- Cs2F6LiRh in Fm-3m: DFT (LDA) (remark: doubtful) hole conductivity effective mass (directional harmonic mean) 7.224 m_0
- double perovskite Ca3O6W: DFT (r2SCAN) (remark: doubtful) hole conductivity effective mass (directional harmonic mean) 4.002 m_0
- Ge5O16Si3 in P1, at p = 1.5 GPa: DFT (r2SCAN) hole conductivity effective mass (directional harmonic mean) 3.730 m_0
- GaO3Sc in R-3c: DFT (r2SCAN) hole conductivity effective mass (directional harmonic mean) 1.192 m_0
- O6PtSrTe in P312: DFT (r2SCAN) hole conductivity effective mass (directional harmonic mean) 3.374 m_0, G_VRH 47.77 GPa, E_VRH 124.9 GPa, C11 227.5 GPa, C12 119.5 GPa
- Al2GaTe3 in C2/m: rev-vdW-DF2 hole conductivity effective mass (directional harmonic mean) 0.362 m_0
- BaIn2O4 in R-3m, +5.4% shear strain between [1-100] and [11-20]: rev-vdW-DF2 (remark: doubtful) hole conductivity effective mass (directional harmonic mean) 2.588 m_0
- ZnSeO4 in I41/a: DFT-PBEsol (remark: doubtful: it relaxed to a cell whose proportions differ from the given one's by over 8%) hole conductivity effective mass (directional harmonic mean) 3.360 m_0
- Mg2S2Te3Zn3 in R3m, under uniaxial strain of -3% in the [1-100] direction: DFT-PBEsol hole conductivity effective mass (directional harmonic mean) 0.267 m_0, energy relative to the unstrained structure 4.359 meV atom⁻¹, uniaxial stress (+ tensile, − compressive) -1.706 GPa
- C10H8BrN3O2 in P21/m, +2% biaxial strain in the (001) plane, other dimensions held: DFT (r2SCAN) (remark: doubtful: the k-points may have missed a band edge, or a crossing of bands) hole conductivity effective mass (directional harmonic mean) 5.312 m_0
- YAlN2 in C2/m: DFT (r2SCAN) hole conductivity effective mass (directional harmonic mean) 0.481 m_0
- Mg4S5Zn in R3m: DFT (r2SCAN) hole conductivity effective mass (directional harmonic mean) 0.678 m_0
- BiNa3Sb2Sr3 in P-62m: optB88-vdW hole conductivity effective mass (directional harmonic mean) 0.230 m_0
- Br5K3Na2 in I4/mmm, keeping the K3In2Br5 lattice: rSCAN hole conductivity effective mass (directional harmonic mean) 1.724 m_0
- In2GaB2N5 in R3m: DFT (r2SCAN) hole conductivity effective mass (directional harmonic mean) 0.454 m_0
- Hf2O8SiTi in Cmm2: DFT (LDA) hole conductivity effective mass (directional harmonic mean) 2.208 m_0